Simulation summary

Calculations on Pd2NbHf5 (I4/mmm, tetragonal) with DFT (PBEsol) yield a bulk elastic modulus of 144 GPa.

Calculations on ordered Ba0.375Sr0.625Ge2 (Pm, monoclinic) with PET-MAD-S 1.6 (machine-learned potential) yield a bulk elastic modulus of 34 GPa.

With PET-OMat-S+D3(BJ) (machine-learned potential), we obtain for ordered CaSe0.8Te0.2 (I4/m, tetragonal) a bulk elastic modulus of 49 GPa.

With DFT (PBEsol), we obtain for YLaCa4N4 (P2/m, monoclinic) a bulk elastic modulus of 52 GPa.

With optPBE-vdW, we obtain for MgSbAs (Pna2_1, orthorhombic) a bulk elastic modulus of 36 GPa.

With PET-OMat-S (machine-learned potential), we obtain for CuPt2Mg3 (Cmmm, orthorhombic) a bulk elastic modulus of 99 GPa.

Calculations on SnIn3Ba2 (Cm, monoclinic) with PET-OMAD-S (machine-learned potential) (remark: doubtful: it relaxed to a cell whose proportions differ from the given one's by over 8%) yield a bulk elastic modulus of 34 GPa.

With PET-OMat-S (machine-learned potential), we obtain for TiMoRu3Ir3 (P4mm) a bulk elastic modulus of 270 GPa.

With DFT (PBEsol), we obtain for Cu2LiP2 (I4/mmm, tetragonal) a bulk elastic modulus of 103 GPa.

Calculations on Ti2MoRu (Fm-3m) with PET-OMAD-S (machine-learned potential) yield a bulk elastic modulus of 187 GPa.

Calculations on AsSBr (P-1, triclinic) with vdW-DF3-opt2 (remark: doubtful: the cell is unstable against strain in DFT) yield a bulk elastic modulus of 24 GPa.

With MACE-MPA-0 (machine-learned potential), we obtain for ordered Cs0.75Rb0.25MgBi (I4mm, tetragonal) a bulk elastic modulus of 17 GPa.

Calculations on InAuTi (F-43m, cubic) with PET-OMAD-S (machine-learned potential) yield a bulk elastic modulus of 121 GPa.

Calculations on Cu2LaB2C (I4/mmm, tetragonal) with PET-MAD-S 1.6 (machine-learned potential) yield a bulk elastic modulus of 132 GPa.

With DFT (PBEsol), we obtain for AuNi2ZnN (P4/mmm, tetragonal) a bulk elastic modulus of 196 GPa.

Calculations on Cs2VOF5 (I4mm) with DFT (PBEsol) yield a bulk elastic modulus of 17 GPa.